formula & space group & system & method & calculated band gap [eV] \\
\hline
intermetallic PtNiCu6 & C2/m & (010)-oriented surface, d_slab = 5.5 Å & r²SCAN & 0.00 \\
magnesium cadmium sulfide Mg2Cd3S5 & I-4m2 & (100)-oriented surface, d_slab = 8.2 Å & WC & 2.31 \\